Computed values

r2SCAN predicts that a Pd dopant on a Ru site in Al5Rh4Ru [P4/mmm] (substituted fraction x = 1/4) has a lattice constant a of 2.981 Å, a lattice constant c of 14.89 Å, a mean distance from the doped site to its 8 nearest neighbours of 2.604 Å and a change in volume per atom of 0.197 %. r2SCAN gives a Re dopant on a Ta site in Ba2LaO6Ta [R-3] (substituted fraction x = 1/4) a lattice constant a of 6.144 Å, a lattice constant c of 14.78 Å, a mean distance from the doped site to its 6 nearest neighbours of 1.972 Å and a change in volume per atom of -0.562 %. r2SCAN predicts that AgCdCuSiTe4 [I-4] has a lattice constant a of 6.262 Å and a lattice constant c of 12.11 Å. HSE06 gives a Te dopant on a S site (next to 2 As) in As2S5 [Fdd2] (3.33% Te-doped) (remark: doubtful) a lattice constant a of 11.45 Å, a lattice constant c of 7.009 Å and a change in volume per atom of 1.569 %. r2SCAN predicts that a Te dopant on a Ge site in half-Heusler GePtTi [F-43m] (25% Te-doped) has a lattice constant a of 6.044 Å, a mean distance from the doped site to its 4 nearest neighbours of 2.718 Å and a change in volume per atom of 4.805 %. PBEsol gives an Ir dopant on a Fe site (next to 2 Fe and 6 Si) in Fe2Si [P-3m1] (substituted fraction x = 1/24) a lattice constant a of 3.899 Å, a lattice constant c of 4.813 Å, a mean distance from the doped site to its 8 nearest neighbours of 2.491 Å and a change in volume per atom of 1.595 %. r2SCAN predicts that MnSn2 [I4/mcm] has a lattice constant a of 6.749 Å and a lattice constant c of 5.647 Å. Measurements on it find a = 6.65, c = 5.43 Å (CuAl2 type (C16)). r2SCAN predicts that an In dopant on a Sn site in Ag2CuS4Sn [I-4] (substituted fraction x = 1/4) has a lattice constant a of 5.696 Å, a lattice constant c of 10.92 Å, a mean distance from the doped site to its 4 nearest neighbours of 2.471 Å and a change in volume per atom of -0.154 %.